Within r2SCAN+rVV10//rev-vdW-DF2, the reaction (EtCp)* + O* → cyclo[C(CHCH3)CHCHCHCH]* + OH* on Rh(100) (remark: not checked against measurements) is found to have a reaction energy at infinite separation of the adsorbed species of -0.55 eV.

Within r2SCAN+rVV10//rev-vdW-DF2, Ir(cyclo[CH2CHCHCHCHCH])(methylcyclopentadienyl)* → Ir(methylcyclopentadienyl)* + cyclo[CH2CHCHCHCHCH]* on the Ir(100) surface (remark: this method puts whole depositions too far uphill; a bond is so stretched that an adsorbate may be little more than its pieces; an adsorbate's ring lies on the surface, and has nearly left its metal) is found to have a reaction energy at infinite separation of the adsorbed species of -0.87 eV.

Within optB88-vdW//rev-vdW-DF2, CH* → C* + H* on the Al-terminated (10-11) surface of Ni2Al3 (remark: not checked against measurements) is found to have a reaction energy at infinite separation of the adsorbed species of 0.50 eV.

the dissociation of adsorbed CH3CH2OH into CH2CH2OH* and H* on Ru(0001) bearing 2.9 trimethylenemethane per nm² (1.02 nm² cell, tmm: trimethylenemethane) was studied in RPBE//rev-vdW-DF2 (remark: not checked against measurements), where its reaction energy at infinite separation of the adsorbed species equals 1.98 eV.

H loss from cyclo[CH2CH2CH2CH2CH2]* to the surface, giving cyclo[CH2CH2CH2CH2CH]* + H*, on Al/Ru-terminated RuAl(110) was studied in rev-vdW-DF2 (remark: not checked against measurements), where its reaction energy at infinite separation of the adsorbed species equals -0.19 eV.

Within rev-vdW-DF2, the reaction Al(CH3)* → Al* + CH3* on Al/Cu-terminated η2-CuAl(001) (axes b < c < a) (remark: this method puts whole depositions too far uphill) is found to have a reaction energy at infinite separation of the adsorbed species of -0.15 eV.

the reaction CoCl2* → CoCl* + Cl* on Al/Co-terminated CoAl(110) precovered with 6.6 Cl per nm² (0.91 nm² cell) was studied in r2SCAN+rVV10//rev-vdW-DF2 (remark: this method puts whole depositions too far uphill; the energy of spin polarization is rev-vdW-DF2's; the slab's lower magnetic state isn't used; may be off by tenths of an eV, from the treatment of spin), where its reaction energy at infinite separation of the adsorbed species equals 0.39 eV.

Within RPBE//rev-vdW-DF2, SiF2N(CH3)2* → SiFN(CH3)2* + F* on Si/Ti-terminated Ti5Si3(0001) (remark: not checked against measurements; the program warned about an electronic state) is found to have a reaction energy at infinite separation of the adsorbed species of -0.63 eV.

the reaction CH3CH2OH* → CH3CH2O* + H* on Mo(110) precovered with 1.1 PhMe per nm² (1.75 nm² cell) was studied in optB88-vdW//rev-vdW-DF2 (remark: not checked against measurements), where its reaction energy at infinite separation of the adsorbed species equals -1.64 eV.

CH3CHCHC(CH3)O(ads) → CH3CCHC(CH3)O(ads) + H(ads) on Al-terminated NiAl(100) was studied in rev-vdW-DF2 (remark: not checked against measurements), where its reaction energy at infinite separation of the adsorbed species equals 0.01 eV.

Within PBE0-D3(BJ) on r2SCAN+rVV10 geometries, the reaction Ca-O + NH3 → Ca-NH2 + H-O of one molecule with one Ca-O bond in a-CaMgSi2O6 (one 2.31 Å Ca–O bond picked for a low transition state and a low product, attacked Ca bonded to 6 O, leaving O bonded to 1 Si and 2 Ca at 108° and 132° to the bond) (remark: the same calculation in r2SCAN+rVV10 missed its lab check on reaction energies; a learned potential made the glass; other bonds change too; the search is unsure in glasses with a metal; the attacked bond doesn't fully break) is found to have a net reaction energy E_rxn (reference: molecule in vacuum and empty glass matrix, negative values favorable) of 0.37 eV.

Within r2SCAN on r2SCAN+rVV10 geometries, the reaction Ta-O + CH3OH → Ta-OCH3 + H-O of one molecule with one Ta-O bond in a-Ta2O5 (one typical bond, r = 2.03 Å, θ(Ta–O–Ta) = 130°/135° to it, nearest neighbors of attacked Ta: 6 O, of leaving O: 3 Ta) (remark: the same calculation in r2SCAN+rVV10 missed its lab check on reaction energies; a learned potential made the glass; other bonds change too; the search is unsure in glasses with a metal; the attacked bond doesn't fully break) is found to have a net reaction energy E_rxn (reference: molecule in vacuum and empty glass matrix, negative values favorable) of 1.55 eV.

The etch step (*N)2(*NH)SiF + HF(g) + H2O(g) → (*N)2SiF2···*NH2 + H2O(g) (HF adding across the Si-N back bond (to *NH), with H2O as the proton's relay; biaxially strained by -2%) on β-Si3N4(0001) with 6.0 NH2 and 6.0 NH per nm² (1.44 nm² cell) was studied in HSE06-D3(BJ)//r2SCAN+rVV10 (remark: not checked against measurements; other bonds change too), where its overall reaction energy (isolated reactants to isolated products) equals 0.31 eV, its E(adsorbed products) − E(separated reactants) equals -0.12 eV and its desorption energy of the gas-phase product equals 0.44 eV.

Within r2SCAN+rVV10//rev-vdW-DF2, SiH4* dissociation to SiH3* + H* on the Ni/Si termination of NiSi(111), EtCp-precovered at 1.9 nm⁻² (lateral cell area: 1.54 nm²) (remark: not checked against measurements; an adsorbed state may be short-lived) is found to have a reaction energy at infinite separation of the adsorbed species of -1.39 eV.

Within rev-vdW-DF2//r2SCAN+rVV10, the etch step (*Sb)2(*SbCl)GaCl → the surface without it + GaCl(g) (GaCl leaving; once the site has reacted with 1 Cl2) on bare GaSb(110) (1.58 nm² cell) (remark: not checked against measurements; it's only for a move to another site) is found to have a ΔE_rxn before desorption of the products of 0.59 eV.

Within RPBE//r2SCAN+rVV10, the reaction OH* → O* + H* (ligand's decomposition on a metal; following H2O → OH* + H) on unpassivated Cu(111) surface (lateral cell area of 0.88 nm²) (remark: not checked against measurements) is found to have a reaction energy of 0.70 eV and a reaction energy for forming the product at the most favourable site found of 0.62 eV.

The reaction Si-O + CH3OH → Si-OCH3 + H-O of one molecule with one Si-O bond in Si28B6P4O75 model of BPSG with three B and two P for every 14 Si (at one 1.63 Å bond in a linkage with Si–O–P angle 151°, chosen for a low saddle-point energy, nearest neighbours 4 O for the attacked Si and 1 P plus 1 Si for the leaving O) was studied in rev-vdW-DF2 on r2SCAN+rVV10 geometries (remark: the same calculation in r2SCAN+rVV10 missed its lab check on reaction energies; the glass is a bond-switching model), where its net reaction energy E_rxn (reference: molecule in vacuum and empty glass matrix, negative values favorable) equals -0.45 eV.

Within r2SCAN+rVV10, the reaction C2H2(g) → C2H2* (addition to dangling bonds; one C atom bonds to each site) at two top atoms that face each other across a trough (bare Si and bare C) on otherwise H-passivated 4H-SiC(11-20) (lateral cell area of 1.07 nm²) (remark: not checked against measurements) is found to have an E(product) − E(separated reactants) of -4.84 eV.

The reaction OH* → O* + H* (decomposition of an adsorbed fragment; the group's H moves to a surface N atom that is three or more bonds from its site, and its O atom bonds to a surface In atom that is two bonds from its site) at two bonded surface atoms (In-OH and N-H) on otherwise clean InN(10-10) surface (lateral cell area of 1.61 nm²) was studied in rev-vdW-DF2//r2SCAN+rVV10 (remark: not checked against measurements), where its reaction energy equals 0.20 eV and its reaction energy for forming the product at the most favourable site found equals -0.18 eV.

The etch step (*Si)2SiBr2 + Cl(g) → (*Si)SiBr2Cl + *Si• (Cl• breaking the Si-Si back bond; once the site has reacted with 1 Br2) on Si(100)(2×1)-Br, one Br atop each dimer atom (A = 1.18 nm² per surface cell) was studied in RPBE//r2SCAN+rVV10 (remark: not checked against measurements; includes the strain of a crowded layer; one ligand starts as a bridge to another atom; other bonds change too; without the halogen atom's spin-orbit coupling), where its energy of the product relative to the separated reactants equals -1.40 eV.

The reaction O-H* + BEt3 → O-BEt2* + C2H6 (first ligand exchange) on hydroxylated α-Al2O3(0001) with 15.3 bridging OH per nm² (lateral cell size 1.37 nm²) was studied in RPBE//r2SCAN+rVV10 (remark: not checked against measurements; other bonds change too), where its overall reaction energy ΔE (isolated reactants → isolated products) equals -0.42 eV, its ΔE_rxn from separated reactants to products still adsorbed on the surface equals -0.22 eV and its gaseous product desorption energy equals -0.20 eV.

Within optB88-vdW//rev-vdW-DF2, the reaction Mo(N(CH3)2)3(NH3)* → Mo(N(CH3)2)3(NH2)* + H* on Mo/N-terminated β-Mo2N(001) (remark: this method puts whole depositions too far uphill) is found to have a reaction energy at infinite separation of the adsorbed species of -0.95 eV.

Within ωB97M-V//r2SCAN+rVV10, the ligand transfer F* + HCl → Cl* + HF, which hands Cl to a top Ga atom (originally bonded to 5 F) on GaF3(01-12) at its fivefold site (2.01 nm² cell) (remark: not checked against measurements; the ligand ends on another atom) is found to have an E(separated products) − E(most strongly bound state found) of 1.31 eV.

the reaction Al(Me-amd)Cl* → Al(Me-amd)* + Cl* on Al/Cu-terminated θ-CuAl2(101) (Me-amd: N,N'-dimethylacetamidinate) was studied in r2SCAN+rVV10//rev-vdW-DF2 (remark: this method puts whole depositions too far uphill), where its reaction energy at infinite separation of the adsorbed species equals -0.02 eV.